We ran RPBE on a 2D sheet of STeTi (remark: doubtful) and found that its electron work function is 4.99 eV.
We ran DFT-PBEsol on Sn3PtS7Se [R3m] (-0.5% uniaxial strain along [0001]) and found that its unit-cell edge length a is 7.395 Å, its lattice constant c is 17.45 Å, its density is 5.153 g/cc, its mean nearest-neighbor separation is 2.472 Å, its shortest Pt nearest-neighbour distance is 2.381 Å and its longest Pt–X distance (X = first-shell neighbor) is 2.386 Å.
When Cd₃SeTe₂ [P3m1] (+0.5% uniaxial strain along [1-100]) is calculated with bond-order (force field), the volume is 31.8 Å³/atom.
When O₅Ta₂ [Pbam] (+3.6% shear strain between [100] and [010]) is calculated with DFT-PBE, the electron effective mass is 0.72 m_e.
When Hg3Sn [C2/m] is calculated with PET-OMAD-S (machine-learned potential), the formation enthalpy is -0.01 eV per atom.
We ran DFT-PBEsol on FeNi [C2/m] (+1.5% biaxial strain in the (001) plane, other dimensions held) and found that its density of states N(E) averaged over approximately EF ± 0.2 eV is 0.869 states/eV per atom, its avg. Fermi velocity vF is 2.996 10⁵ m/s, its spin polarization ratio near the Fermi energy is -61.53 %, its maximum site-projected spin moment is 2.581 μ_B and its ⟨σ∥⟩ (tension positive) is 6.662 GPa. When unstrained Fe0.5Ni0.5 (alloy, Fm-3m) is measured, the ordered moment is 2.54 μB (single crystal, for Fe, 300 K, disordered, neutron scattering).
We ran DFT-PBE on HfZrSi2O8 [P2/m] (on the lattice of HfZrTi2O8) and found that its calculated VBM–CBM gap is 1.61 eV.
When ordered Hf₀.₅Ti₀.₅N [P3m1] is calculated with DFT-PBE, the formation enthalpy is -1.72 eV per atom.
We ran rev-vdW-DF2 on Ge₃SSe₃Sn [Pm] (+2.4% uniaxial strain along [010]) and found that its volume is 24.0 Å³/atom.
When Hf₃SSe₅ [R3] is calculated with DFT (LDA), the orientationally averaged effective hole mass (harmonic average) is 0.251 m_e.
When Cl₂Co [P3̄m1] is calculated with rVV10, the c44 is 7.06 GPa and the maximum site-projected spin moment is 2.505 μ_B. When Cl2Co (rhombohedral, R-3m) is measured, the ordered moment is 3.1 μB (for Co, neutron diffraction).
We ran PET-OMat-S (machine-learned potential) on GePd₃Pt₃Si₂ [P6̄2m] and found that its minimum optical phonon frequency ω_min at the Γ point (imaginary modes negative) is 46.90 1/cm.